gaseous La(iPr-fmd), name: (N,N'-diisopropylformamidinato)lanthanum / ωB97M-V//ωB97X-D3(BJ) (remark: a ground state's spin is unsure) / La 6s share of the orbital emptied by vertical ionization: 75 % / La 5d share of the orbital emptied by vertical ionization: 18 % / share of the orbital emptied by vertical ionization that lies outside the free atoms' occupied shells: 7 % / root-mean-square radius of the orbital emptied by vertical ionization: 2.5 Å